Calculated properties

Q: What does HSE06 on r2SCAN geometries give for a Ga atom (bonded to 5 O; 3.81 Å from the defect) at an O vacancy holding one H (charge -1; as H on metal; the missing O was bonded to 3 Ga; nearest metals Ga at 1.7 Å, Ga at 1.9 Å, Ga at 2.3 Å, Ga at 3.4 Å and Ga at 3.6 Å) in amorphous form of Ga2O3 (remark: such values missed their lab check; a learned potential made the glass; metals trap two of the electrons, and in HSE06 such forms are almost never as stable as charge +1)?
A: The ⁷¹Ga quadrupole coupling C_Q (eQV_zz/h) is 12.7 MHz.

Task: estimate the HISS result for Cl_O in amorphous In-Zn oxide (In:Zn = 1:3) (at an O site originally bonded to Zn at 1.95 Å, Zn at 1.98 Å, Zn at 2.01 Å, In at 2.22 Å) (remark: a learned potential made the glass; not checked against measurements; one site in one model).
Answer: reaction energy E_r for occupying the vacant O site from ½Cl2 (charge state going from 0 to +1, electron chemical potential at the CBM, negative if downhill) -2.21 eV and reaction energy E_r for occupying the vacant O site from ½Cl2 (charge state going from +2 to +1, electron chemical potential at the CBM, negative if downhill) -3.92 eV